First-principles data

Pd2GaPb3 [Fmm2] / PET-OMAD-S (machine-learned potential) / softest optical mode frequency at q = 0 (negative if unstable): 29.56 cm^-1